Simulation summary

Formula, Symmetry, System, Method, Remark, Result
CeOSe, F-43m, -, AM05, -, directionally averaged hole effective mass (harmonic mean) 1.162 m0
CsAgMgSe2, P-4m2, -, DFT-PBEsol, doubtful, directionally averaged hole effective mass (harmonic mean) 1.530 m0
dirubidium telluride, P63/mmc, -, SCAN, -, directionally averaged hole effective mass (harmonic mean) 0.508 m0
KH2PO3S, Cm, biaxially strained by +1% in the (010) plane, optB88-vdW, doubtful, directionally averaged hole effective mass (harmonic mean) 7.045 m0
Ba3SrMo4O16, P1, "(010) plane strained biaxially by +1.5%, remaining dimensions unchanged", DFT-r2SCAN, doubtful, directionally averaged hole effective mass (harmonic mean) 3.492 m0
HfZrSn2O8, Pm, -, DFT-PBEsol, doubtful, directionally averaged hole effective mass (harmonic mean) 7.468 m0
Al2Ge4O11, P-1, -, r²SCAN+rVV10, -, directionally averaged hole effective mass (harmonic mean) 3.215 m0
ruthenium tetraoxide, C2/c, "uniaxial [001] strain of +1.6%, laterally clamped", rev-vdW-DF2, doubtful, directionally averaged hole effective mass (harmonic mean) 4.598 m0
Tl3GeF7, P4/mbm, "+1.6% biaxial strain in the (001) plane, other dimensions held", DFT-PBEsol, doubtful, directionally averaged hole effective mass (harmonic mean) 1.208 m0
SnPbGe2Se4, Pm, +0.75% biaxial strain in the (001) plane, rVV10, -, directionally averaged hole effective mass (harmonic mean) 0.396 m0; ΔE vs. the undeformed cell 0.698 meV per atom; ⟨σ_∥⟩ (tension positive) 0.575 GPa
cobalt sulfoantimonide, P213, biaxially strained by -1.6% in the (001) plane, DFT-PBEsol, doubtful, directionally averaged hole effective mass (harmonic mean) 0.456 m0
ordered In0.5Al0.5P, R3m, "(0001) plane strained biaxially by +2%, remaining dimensions unchanged", DFT-PBE, -, directionally averaged hole effective mass (harmonic mean) 0.275 m0; ΔE vs. the undeformed cell 9.577 meV per atom; ⟨σ_∥⟩ (tension positive) 3.118 GPa
ordered WS0.5Se1.5, -, "freestanding sheet, -0.8% in-plane uniaxial strain perpendicular to the shortest lattice vector", GFN1-xTB (tight binding), -, directionally averaged hole effective mass (harmonic mean) 0.791 m0; ΔE vs. the undeformed cell 0.686 meV per atom; 2D uniaxial stress σ (positive in tension) -0.897 N/m
lead zirconate titanate 50/50, P4/mmm, external pressure of 7.5 GPa, r²SCAN+rVV10, -, directionally averaged hole effective mass (harmonic mean) 0.441 m0
InBN2, P3m1, -, DFT-PBEsol, -, directionally averaged hole effective mass (harmonic mean) 0.379 m0
SnSi2O6, C2, biaxially strained by -2.25% in the (001) plane, DFT-PBEsol, doubtful, directionally averaged hole effective mass (harmonic mean) 3.175 m0
GeSi11, Cm, -, DFT-r2SCAN, -, directionally averaged hole effective mass (harmonic mean) 0.207 m0
yttrium oxytungstate, Cmce, -, DFT-PBEsol, doubtful, directionally averaged hole effective mass (harmonic mean) 1.440 m0
LuYO3, P3m1, -, DFT-PBE, -, directionally averaged hole effective mass (harmonic mean) 0.882 m0; Hill shear modulus 40.68 GPa; VRH Young's modulus 111.8 GPa; second-order elastic constant C11 252.2 GPa; second-order elastic constant C12 144.5 GPa
CSi3O8, C2/m, -, DFT-PBEsol, -, directionally averaged hole effective mass (harmonic mean) 1.485 m0
inverse spinel magnesium orthostannate, Imma, under +3% shear between [010] and [001], LAK, doubtful, directionally averaged hole effective mass (harmonic mean) 2.384 m0
AuHO, Aem2, -, PBE+D3, doubtful: the gap is so narrow that the bands may be inverted, directionally averaged hole effective mass (harmonic mean) 0.443 m0
NaLiTaVO6, R3, -, GLLB-SC, -, directionally averaged hole effective mass (harmonic mean) 2.958 m0
Mg2SnTiO6, P4/mmm, -, revTPSS, -, directionally averaged hole effective mass (harmonic mean) 1.287 m0